We ran r2SCAN meta-GGA on Ba2MgSbO6 (R-3m) and found that its formation energy is -2.4 eV/atom. We ran r2SCAN meta-GGA on LaHfNbIr2 (I-4m2) and found that its formation energy is -0.8 eV/atom. When AcRuO4Cl (C2/m) is calculated with r2SCAN meta-GGA, the formation energy is -2.0 eV/atom. When AgZn5Al2 (Pbam) is calculated with r2SCAN meta-GGA, the formation energy is 0.0 eV/atom. We ran r2SCAN meta-GGA on Sr3Zn2In2Ge4 (P-3m1) and found that its formation energy is -0.5 eV/atom. When YFe2Co2B (Cmm2) is calculated with r2SCAN meta-GGA, the formation energy is -0.2 eV/atom. We ran r2SCAN+rVV10 on Sc4NIBr4 (C2/m) and found that its formation energy is -1.7 eV/atom. When La2Ni3RhAs4 (P-4m2) is calculated with r2SCAN meta-GGA, the formation energy is -0.9 eV/atom. We ran r2SCAN+rVV10 on AgAs15 (P-1) and found that its formation energy is 0.0 eV/atom. When Au4GeP10 (R3m) is calculated with r2SCAN meta-GGA, the formation energy is -0.1 eV/atom. We ran r2SCAN meta-GGA on Zr2CuGa3 (Cm) and found that its formation energy is -0.6 eV/atom. We ran r2SCAN meta-GGA on Sc2Rh5InGe2 (P4/mbm) and found that its formation energy is -0.8 eV/atom.